Calculated properties

barium copper phosphide BaCu2P4 in Fddd by r2SCAN+rVV10 => net magnetic moment μ 0.0 Bohr magnetons per atom
Bi2O2Se in P-3 by r²SCAN => net magnetic moment μ 0.0 Bohr magnetons per atom
Sr2Al2SnSi in Imm2 by r²SCAN => net magnetic moment μ 0.0 Bohr magnetons per atom
osmium iridium carbide Os2Ir7C in P-6m2 by r²SCAN => net magnetic moment μ 0.0 Bohr magnetons per atom
HP-B3O5Rb by r²SCAN => net magnetic moment μ 0.0 Bohr magnetons per atom
Br2Cl4Si in C2 by r2SCAN+rVV10 => net magnetic moment μ 0.0 Bohr magnetons per atom
lithium aluminum selenide LiAlSe2 in I-42d by HSE06 => net magnetic moment μ 0.0 Bohr magnetons per atom
thorium zinc arsenide ThZnAs2 in P3m1 by HSE06 => net magnetic moment μ 0.0 Bohr magnetons per atom
Ba2SeS in R-3m by HSE06 => net magnetic moment μ 0.0 Bohr magnetons per atom
rubidium silver chloride RbAgCl2 in Cmcm by HSE06 => net magnetic moment μ 0.0 Bohr magnetons per atom
Na2ZnTiO4 in Pc by r²SCAN => net magnetic moment μ 0.0 Bohr magnetons per atom
cesium palladium bromide Cs2PdBr6 in I4/mmm by r2SCAN+rVV10 => net magnetic moment μ 0.0 Bohr magnetons per atom
ScI3Cl6 in R-3 by r2SCAN+rVV10 => net magnetic moment μ 0.0 Bohr magnetons per atom
alpha-O3TeTl2 in Pban by r2SCAN+rVV10 => net magnetic moment μ 0.0 Bohr magnetons per atom
AlCsH6LiRb in F-43m by r2SCAN+rVV10 => net magnetic moment μ 0.0 Bohr magnetons per atom
sodium nickel telluride NaNiTe in P4/nmm by r2SCAN+rVV10 => net magnetic moment μ 0.0 Bohr magnetons per atom
potassium yttrium sulfide KY2S3 in P-3m1 by r2SCAN+rVV10 => net magnetic moment μ 0.0 Bohr magnetons per atom
cesium rubidium bismuth fluoride Cs2RbBiF6 in P21/c by r²SCAN => net magnetic moment μ 0.0 Bohr magnetons per atom
TbHgTl5Pb intermetallic in Immm by GGA-PBEsol (remark: 4f moments left out) => net magnetic moment μ 0.0 Bohr magnetons per atom
sodium cobalt aluminum oxide Na5Co2Al3O10 in R-3m by r2SCAN+rVV10 => net magnetic moment μ 0.0 Bohr magnetons per atom
sodium silver arsenide NaAg5As in P4/nmm by r2SCAN+rVV10 => net magnetic moment μ 0.0 Bohr magnetons per atom
hexagonal BaBr2 by r2SCAN+rVV10 => net magnetic moment μ 0.0 Bohr magnetons per atom
tin bismuth antimonide Sn3Bi2Sb6 in R-3m by r2SCAN+rVV10 => net magnetic moment μ 0.0 Bohr magnetons per atom
potassium copper sulfide KCu2S2 in P-3m1 by rev-vdW-DF2 => net magnetic moment μ 0.0 Bohr magnetons per atom